CeC (Fm-3m): calculated and measured properties

Lattice constant a
- lab: 5.13 Å (NaCl type)
- lab: 5.135 Å (NaCl type)
- calculated, DFT-PBEsol: 5.124 Å